Computed values

[r²SCAN+rVV10] a 5-layer stack of InSe in AbbA BccB CaaC AbbA CaaC stacking, sites lettered from the bottom, anions in capitals (remark: not checked against measurements): Γ-valley conduction band edge Ec relative to the vacuum level on the upper side = -4.580 eV, proportion of the conduction-band-edge state localised in layer 1 from the bottom = 12 %, proportion of the conduction-band-edge state localised in layer 2 from the bottom = 22 %, proportion of the conduction-band-edge state localised in layer 3 from the bottom = 27 %, proportion of the conduction-band-edge state localised in layer 4 from the bottom = 24 %, proportion of the conduction-band-edge state localised in layer 5 from the bottom = 14 %